Relaxed structures from a DFT study of a neutral Se atom on Ge's site in clean Ge(111)-2×2 with adatoms

They can include metastable forms and reference structures, such as a clean host or a free molecule. Learned potentials proposed many of the starting structures, and made any amorphous part.

A slab (Ge122H12Se), relaxed in r2SCAN+rVV10 with the first 36 atoms held:
135
Lattice="13.8573 0 0 6.9286 12.0007 0 0 0 30" pbc="T T F"
H 4.619 0 6
H 11.548 0 6
H 1.155 2 6
H 8.083 2 6
H 4.619 4 6
H 11.548 4 6
H 8.083 6 6
H 15.012 6 6
H 4.619 8.001 6
H 11.548 8.001 6
H 8.083 10.001 6
H 15.012 10.001 6
Ge 4.619 0 7.54
Ge 11.548 0 7.54
Ge 1.155 2 7.54
Ge 8.083 2 7.54
Ge 4.619 4 7.54
Ge 11.548 4 7.54
Ge 8.083 6 7.54
Ge 15.012 6 7.54
Ge 4.619 8.001 7.54
Ge 11.548 8.001 7.54
Ge 8.083 10.001 7.54
Ge 15.012 10.001 7.54
Ge 0 0 8.357
Ge 6.929 0 8.357
Ge 3.464 2 8.357
Ge 10.393 2 8.357
Ge 6.929 4 8.357
Ge 13.857 4 8.357
Ge 3.464 6 8.357
Ge 10.393 6 8.357
Ge 6.929 8.001 8.357
Ge 13.857 8.001 8.357
Ge 10.393 10.001 8.357
Ge 17.322 10.001 8.357
Ge 13.86 0.008 10.793
Ge 3.418 2 10.795
Ge 10.402 1.999 10.804
Ge 6.954 4.043 10.793
Ge 13.856 3.992 10.79
Ge 10.385 6.004 10.793
Ge 17.317 6.008 10.804
Ge 6.936 7.998 10.791
Ge 13.863 8.008 10.792
Ge 10.389 9.993 10.804
Ge 17.312 9.997 10.791
Ge 13.877 11.965 10.797
Ge 5.774 2.008 11.427
Ge 9.251 0 11.636
Ge 12.71 1.998 11.64
Ge 9.254 3.998 11.637
Ge 16.159 4.012 11.633
Ge 5.767 6.013 11.634
Ge 12.704 5.999 11.561
Ge 9.236 7.994 11.642
Ge 16.163 8.005 11.638
Ge 12.694 9.991 11.641
Ge 19.629 10 11.562
Ge 9.235 11.986 11.64
Se 5.778 2.006 13.954
Ge 12.705 5.994 13.982
Ge 5.771 9.993 13.982
Ge 12.707 1.993 14.098
Ge 9.259 4.031 14.093
Ge 16.13 3.992 14.088
Ge 5.797 6.029 14.089
Ge 9.24 7.996 14.1
Ge 16.162 8.002 14.095
Ge 12.72 9.968 14.098
Ge 9.202 11.994 14.098
Ge 16.181 11.965 14.092
Ge 8.192 1.999 14.946
Ge 11.584 4.029 14.877
Ge 4.572 4.081 14.931
Ge 14.969 6.008 14.876
Ge 11.566 7.949 14.883
Ge 18.486 8.04 14.876
Ge 8.032 9.984 14.88
Ge 18.506 11.961 14.879
Ge 15.005 1.994 14.97
Ge 8.091 6.006 14.97
Ge 15.015 9.991 14.972
Ge 11.491 11.901 14.964
Ge 11.59 4.084 17.327
Ge 14.918 6.001 17.328
Ge 11.595 7.931 17.329
Ge 4.673 8.082 17.327
Ge 8.002 10.007 17.326
Ge 18.524 11.92 17.329
Ge 4.676 0.093 17.393
Ge 7.976 1.997 17.383
Ge 15.006 1.998 17.443
Ge 4.674 3.905 17.375
Ge 8.092 6.01 17.443
Ge 15.016 9.993 17.446
Ge 10.398 1.999 17.734
Ge 17.322 6.005 17.729
Ge 10.397 10.004 17.746
Ge 0.003 0.003 18.302
Ge 3.44 2.002 18.331
Ge 6.944 4.024 18.322
Ge 13.859 3.994 18.293
Ge 10.393 6.007 18.301
Ge 6.939 8.001 18.297
Ge 13.861 8.004 18.304
Ge 17.319 9.998 18.297
Ge 13.874 11.976 18.336
Ge 10.371 2.011 20.143
Ge 3.465 6.004 20.13
Ge 10.405 10.033 20.162
Ge 6.844 0.121 20.835
Ge 3.617 1.989 20.831
Ge 6.849 3.863 20.822
Ge 13.771 4.144 20.796
Ge 10.545 6.023 20.802
Ge 13.76 7.882 20.806
Ge 6.872 8.15 20.799
Ge 17.489 10.014 20.799
Ge 6.866 11.868 20.803
Ge 9.299 0.109 21.333
Ge 12.585 1.998 21.3
Ge 9.302 3.911 21.331
Ge 2.367 4.101 21.309
Ge 5.665 6.012 21.306
Ge 16.215 7.915 21.294
Ge 9.316 8.133 21.342
Ge 12.557 10.002 21.383
Ge 9.306 11.882 21.381
Ge 12.7 6.005 22.032
Ge 5.783 10.004 22.032
Ge 5.776 1.998 22.051
Ge 17.319 6.014 22.737
Ge 10.41 2.006 22.784
Ge 10.382 9.99 22.904
